Calculated properties

Q: What does r2SCAN meta-GGA give for LaMnZr₂N₄ [No. 63]?
A: The mean Bader basin volume (La) is 18.3 Å³, the mean Bader basin volume (Mn) is 9.5 Å³, the mean Bader basin volume (Zr) is 11.5 Å³ and the mean Bader basin volume (N) is 13.5 Å³.

Q: What does r2SCAN meta-GGA give for Pd₃Cu₂Ag [No. 123]?
A: The mean Bader basin volume (Pd) is 15.9 Å³, the mean Bader basin volume (Cu) is 10.9 Å³ and the mean Bader basin volume (Ag) is 15.6 Å³.

Task: estimate the r2SCAN meta-GGA result for Y₅Pd₂Al [No. 140].
Answer: mean Bader basin volume (Y) 19.5 Å³, mean Bader basin volume (Pd) 31.7 Å³ and mean Bader basin volume (Al) 42.3 Å³

Task: estimate the r2SCAN meta-GGA result for TlFeHfS3 [Cmcm].
Answer: mean Bader basin volume (Tl) 28.3 Å³, mean Bader basin volume (Fe) 12.1 Å³, mean Bader basin volume (Hf) 12.5 Å³ and mean Bader basin volume (S) 25.5 Å³

Task: estimate the r²SCAN+rVV10 result for K₂UBr₆ [No. 162].
Answer: mean Bader basin volume (K) 22.1 Å³, mean Bader basin volume (U) 20.1 Å³ and mean Bader basin volume (Br) 43.1 Å³

Task: estimate the r2SCAN meta-GGA result for Hf3NiPt2Zn3 [P-62m].
Answer: mean Bader basin volume (Hf) 13.5 Å³, mean Bader basin volume (Ni) 15.5 Å³, mean Bader basin volume (Pt) 23.9 Å³ and mean Bader basin volume (Zn) 14.6 Å³

Q: What does r²SCAN+rVV10 give for Hg₃PuO₂F₆ [No. 65]?
A: The mean Bader basin volume (Hg) is 20.5 Å³, the mean Bader basin volume (Pu) is 15.1 Å³, the mean Bader basin volume (O) is 13.6 Å³ and the mean Bader basin volume (F) is 13.1 Å³.

Q: What does r2SCAN meta-GGA give for SrZrPt₂Ga₂ [No. 164]?
A: The mean Bader basin volume (Sr) is 19.7 Å³, the mean Bader basin volume (Zr) is 13.4 Å³, the mean Bader basin volume (Pt) is 28.2 Å³ and the mean Bader basin volume (Ga) is 17.8 Å³.

Task: estimate the r²SCAN+rVV10 result for C25H30Cl2FeN6O8 [P1].
Answer: mean Bader basin volume (N) 12.5 Å³, mean Bader basin volume (H) 6.3 Å³, mean Bader basin volume (Fe) 7.8 Å³, mean Bader basin volume (C) 9.8 Å³, mean Bader basin volume (O) 17.2 Å³ and mean Bader basin volume (Cl) 5.4 Å³

Task: estimate the r²SCAN+U result for Tl₂Cu₃CrF₁₂ [No. 12].
Answer: mean Bader basin volume (Tl) 33.8 Å³, mean Bader basin volume (Cu) 8.9 Å³, mean Bader basin volume (Cr) 6.3 Å³ and mean Bader basin volume (F) 14.2 Å³

Task: estimate the r²SCAN+U result for huntite-type NdFe₃(BO₃)₄.
Answer: mean Bader basin volume (Nd) 16.4 Å³, mean Bader basin volume (Fe) 7.6 Å³, mean Bader basin volume (B) 1.5 Å³ and mean Bader basin volume (O) 13.2 Å³

Task: estimate the r²SCAN+rVV10 result for SrYNiTe₃ [No. 12].
Answer: mean Bader basin volume (Sr) 20.3 Å³, mean Bader basin volume (Y) 15.9 Å³, mean Bader basin volume (Ni) 16.2 Å³ and mean Bader basin volume (Te) 40.6 Å³

Q: What does r²SCAN+U give for Ga2CrMoO6 [C2/c]?
A: The mean Bader basin volume (Ga) is 8.6 Å³, the mean Bader basin volume (Cr) is 7.8 Å³, the mean Bader basin volume (Mo) is 12.4 Å³ and the mean Bader basin volume (O) is 12.5 Å³.

Task: estimate the r²SCAN+rVV10 result for NaInGa₂Br₈ [No. 147].
Answer: mean Bader basin volume (Na) 9.4 Å³, mean Bader basin volume (In) 35.5 Å³, mean Bader basin volume (Ga) 12.5 Å³ and mean Bader basin volume (Br) 38.0 Å³

Q: What does r2SCAN meta-GGA give for Pd₂PtSn₄ [No. 166]?
A: The mean Bader basin volume (Pd) is 20.1 Å³, the mean Bader basin volume (Pt) is 23.1 Å³ and the mean Bader basin volume (Sn) is 21.2 Å³.

Task: estimate the r2SCAN meta-GGA result for La₅IrIn₂ [No. 55].
Answer: mean Bader basin volume (La) 27.6 Å³, mean Bader basin volume (Ir) 37.3 Å³ and mean Bader basin volume (In) 41.9 Å³

Q: What does r²SCAN+rVV10 give for MgAs2 [P21/c]?
A: The mean Bader basin volume (Mg) is 7.6 Å³ and the mean Bader basin volume (As) is 35.9 Å³.

Q: What does r2SCAN meta-GGA give for La₂Cu₄Sn₃Ge [No. 115]?
A: The mean Bader basin volume (La) is 23.0 Å³, the mean Bader basin volume (Cu) is 16.5 Å³, the mean Bader basin volume (Sn) is 24.5 Å³ and the mean Bader basin volume (Ge) is 21.4 Å³.

Task: estimate the r2SCAN meta-GGA result for VNi₂Ru [No. 123].
Answer: mean Bader basin volume (V) 9.0 Å³, mean Bader basin volume (Ni) 11.4 Å³ and mean Bader basin volume (Ru) 15.3 Å³

Task: estimate the r2SCAN meta-GGA result for Ag₂ZnInS₄ [No. 82].
Answer: mean Bader basin volume (Ag) 21.5 Å³, mean Bader basin volume (Zn) 13.3 Å³, mean Bader basin volume (In) 18.8 Å³ and mean Bader basin volume (S) 26.7 Å³

Q: What does r2SCAN meta-GGA give for ZrTaMn2 [P4/mmm]?
A: The mean Bader basin volume (Zr) is 13.9 Å³, the mean Bader basin volume (Ta) is 15.3 Å³ and the mean Bader basin volume (Mn) is 15.6 Å³.

Task: estimate the r2SCAN meta-GGA result for LaRhPd₂Al₄ [No. 166].
Answer: mean Bader basin volume (La) 25.4 Å³, mean Bader basin volume (Rh) 22.8 Å³, mean Bader basin volume (Pd) 26.6 Å³ and mean Bader basin volume (Al) 10.7 Å³

Task: estimate the r²SCAN+rVV10 result for CsLaTiS4 [P21/m].
Answer: mean Bader basin volume (Cs) 39.1 Å³, mean Bader basin volume (La) 21.4 Å³, mean Bader basin volume (Ti) 9.8 Å³ and mean Bader basin volume (S) 33.7 Å³

Q: What does r²SCAN+rVV10 give for Ra3SrS4 [Cmmm]?
A: The mean Bader basin volume (Ra) is 31.7 Å³, the mean Bader basin volume (Sr) is 20.7 Å³ and the mean Bader basin volume (S) is 38.2 Å³.